DFT results

Formula, Symmetry, Functional, Result
Ba₂HgO₂Br₂, C2/m, DFT-r2SCAN, volume 26.6 Å³/atom
Sr2Ir2GaSi, P4mm, DFT (LDA), mean density of states in a window of roughly ±0.2 eV centred on EF 0.519 states/eV per atom